First-principles data

[r2SCAN ΔSCF] amorphous InGaZnO4, Ga atom (neighbours O at 1.84, 1.84, 1.86 and 1.88 Å; nearest metal Ga at 2.98 Å; 2.39 Å from the defect) at interstitial H (charge +1; as a hydroxyl; nearest metals Ga at 2.4 Å, Zn at 2.5 Å, Zn at 2.7 Å, Zn at 2.8 Å and Ga at 2.9 Å) (remark: not checked against measurements; a learned potential made the glass; includes a lasting rearrangement of the glass; without the cell's charged background, about 0.2 eV higher per unit of positive charge): Ga 2p chemical shift in binding energy, referenced to the average of all Ga sites in the defect-free film = 0.34 eV
[r2SCAN+rVV10] Zn adatom on suspended graphene containing a divacancy (DV), where it lands (remark: this method missed its lab check): atom-to-midplane distance of the sheet = 2.62 angstrom
[PBEsol on HSE06 geometries] 3C-SiC (space group F-43m), B on C's site, 3C polytype, charge 0, spin 1/2, about C1 symmetry, nucleus: Si with 3 C at 1.88 to 1.91 Å and 1 B at 1.93 Å, 1.93 Å from the atom with the most spin: local spin population from Voronoi analysis = 0.016 electrons
[transition-state theory on optB88-vdW//r2SCAN+rVV10] hydroxylated m-ZrO₂(1̄11) with 4.5 bridging OH/nm², reaction O-H* + MoOF4 → O-MoOF3* + HF, 1.33 nm² cell, gas at 10 Pa (remark: not checked against measurements; other bonds change too): Arrhenius activation energy for desorption of the gaseous product at 250 °C = 0.78 eV, log10 of the rate coefficient for desorption of the gaseous product in s⁻¹ at 250 °C = 8.3